First-principles data

Calculations on Zn:ZrO2 in the antipolar Pbca phase, 3.12 cation% Zn, with compensating V_O on 1.56% of O sites (0% biaxial strain relative to the polar phase's (111) plane, lowest-energy orientation for this phase, one Zr31ZnO63 SQS cell) with HSE06 on r²SCAN+rVV10 geometries (remark: not checked against measurements) yield an energy relative to the polar Pca21 film of -0.9 meV per formula unit.
With r²SCAN, we obtain for polar orthorhombic (Pca21) HfO2 with Gd on 6.25% of the cation sites and compensating vacancies on 1.56% of the O sites (clamped to the polar phase's (111) plane at -3% biaxial strain, in its own lowest orientation, one quasi-random Hf30Gd2O63 cell) (remark: not checked against measurements) an energy relative to the polar Pca21 film of -4.8 meV per formula unit.
Calculations on monoclinic Hf0.5Zr0.5O2 (P21/c) with uncompensated O vacancies on 1.56% of O sites (-2% biaxial strain relative to the polar phase's (111) plane, lowest-energy orientation for this phase, one Hf16Zr16O63 SQS cell) with GGA-PBEsol (remark: not checked against measurements; the monoclinic phase is strongly distorted) yield an energy relative to the polar Pca21 film of 6.6 meV per formula unit.
With r²SCAN+rVV10, we obtain for tetragonal (P42/nmc) ZrO2 with uncompensated vacancies on 3.12% of the O sites (clamped to the polar phase's (111) plane at 0% biaxial strain, in its own lowest orientation, Zr32O62 cell) (remark: this method missed its lab check) an energy relative to the polar Pca21 film of 19.8 meV per formula unit.
With LDA, we obtain for polar orthorhombic (Pca21) HfO2 with Sc on 6.25% of the cation sites and compensating vacancies on 1.56% of the O sites (clamped to the polar phase's (111) plane at -2% biaxial strain, in its own lowest orientation, one quasi-random Hf30Sc2O63 cell) (remark: not checked against measurements) an energy relative to the polar Pca21 film of -1.1 meV per formula unit.
With r²SCAN, we obtain for antipolar orthorhombic (Pbca) ZrO2 doped with 6.25 cat.% Sn (+2% biaxial strain relative to the polar phase's (111) plane, lowest-energy orientation for this phase, one Zr30Sn2O64 SQS cell) (remark: not checked against measurements) an energy relative to the polar Pca21 film of 16.2 meV per formula unit.
With GGA-PBEsol, we obtain for tetragonal (P42/nmc) HfO2 with Be on 3.12% of the cation sites and compensating vacancies on 1.56% of the O sites (clamped to the polar phase's (111) plane at -2% biaxial strain, in its own lowest orientation, one quasi-random Hf31BeO63 cell) (remark: the same calculation in r2SCAN+rVV10 missed its lab check; the tetragonal cell is distorted, and is tetragonal only on average) an energy relative to the polar Pca21 film of -5.8 meV per formula unit.
Calculations on polar orthorhombic (Pca21) HfO2 with Sc on 12.5% of the cation sites and compensating vacancies on 3.12% of the O sites (+2% biaxial strain relative to the polar phase's (001) plane, lowest-energy orientation for this phase, one Hf28Sc4O62 SQS cell) with LDA (remark: not checked against measurements) yield an energy relative to the polar Pca21 film of -10.9 meV per formula unit.